DFT results

| compound | symmetry | case | functional | result |
|---|---|---|---|---|
| Ge1 Sc1 | - | slab model of the (001) surface, about 10 Å thick, with zirconium in place of the outermost scandium | DFT-PBEsol | mean nearest-neighbour distance 2.738 Å; z_max − z_min of the atomic positions 7.472 Å; substituent–host nearest-neighbor distance in the film 2.721 Å |
| SrCaAu2Sn2 | P-3m1 | (11-20) surface, 7.2 Å film | DFT-PBEsol | mean nearest-neighbour distance 2.901 Å; geometric slab thickness excluding atomic radii 5.433 Å; minimum atomic pair distance r_min 2.728 Å |
| Pd8 Te1 | - | slab model of the (110) surface, about 12 Å thick, with platinum in place of the outermost palladium | DFT-PBEsol | mean nearest-neighbour distance 2.714 Å; z_max − z_min of the atomic positions 9.760 Å; substituent–host nearest-neighbor distance in the film 2.700 Å |
| Zr2Ag3 | P4/nmm | (100) surface, 7.0 Å film | DFT-r2SCAN | mean nearest-neighbour distance 2.841 Å; geometric slab thickness excluding atomic radii 5.480 Å; minimum atomic pair distance r_min 2.800 Å |